Calculated properties

When Y5Rh15B4 (P4/mmm) is calculated with DFT (r2SCAN), the bulk modulus B is 191 GPa.
When RbPbLaCl6 (P-31c) is calculated with r²SCAN+rVV10, the electric field gradient (EFG) V_zz at lanthanum nuclei is 2.97 ×10²¹ V/m², the η_Q(La) is 0.00, the unsigned quadrupole coupling constant (QCC) of La is 14.8 MHz, the highest ν_NQR(La) is 3.17 MHz, the electric field gradient (EFG) V_zz at chlorine nuclei is 3.71 ×10²¹ V/m² and the η_Q(Cl) is 0.98.
We ran DFT (r2SCAN) on TiSnO4 (Cm) and found that its elastic stiffness constant C46 is 36.0 GPa.
When Mg2Tl (P-62m) is calculated with DFT (r2SCAN), the L* (CIELAB colour) is 90, the a* is 0.00, the CIE 1976 b* coordinate is -1 and the metric chroma C*_ab is 1.
We ran hybrid DFT (HSE06) on AgPt2F11 (I4/mcm) and found that its largest sphere-integrated Pt moment magnitude is 0.40 Bohr magnetons.
We ran DFT (r2SCAN) on DyGa3 (R-3m) and found that its ρλ product along the least favorable axis is 27.8 ×10⁻¹⁶ Ω m².
When Ca2Pt4CuSn3 (P-4m2) is calculated with DFT (r2SCAN), the L* (CIELAB colour) is 80, the a* is 1, the CIE 1976 b* coordinate is 12 and the metric chroma C*_ab is 12.
We ran hybrid DFT (HSE06) on Cs2NaCeBr6 (Fm-3m) and found that its largest sphere-integrated Ce moment magnitude is 0.99 Bohr magnetons.
We ran DFT (r2SCAN) on Y2Rh2Cu (Immm) and found that its ρλ product along the least favorable axis is 20.1 ×10⁻¹⁶ Ω m².
We ran DFT (r2SCAN) on Ag5Ga2Sn2 (P-1) and found that its reflectance at 450 nm is 72 %, its reflectance at 550 nm is 72 %, its reflectance at 633 nm is 72 % and its reflectance at 650 nm is 72 %.
We ran DFT (r2SCAN) on the 193Ir Mössbauer resonance in Y2RhIrIn4 (Amm2) and found that its Ir Mössbauer isomer shift with respect to iridium metal is 0.22 mm/s.
We ran DFT (r2SCAN) on Ag2Co2US6 (C2/m) and found that its net magnetic moment μ is 0.18 μ_B/atom.